DFT results

[r²SCAN+rVV10] free-standing wz-GaN(10-10) (bulk space group P6_3mc, thickness of 4 cation layers), uncovered surfaces (remark: not checked against measurements): surface stress component parallel to the 3.19 Å lattice vector (positive = tensile) = -1.92 N/m, surface stress τ transverse to the 3.19 Å unit-cell edge (τ > 0 tensile) = -1.15 N/m, magnitude of the shear component of the surface stress along the 3.19 Å axis = 0.00 N/m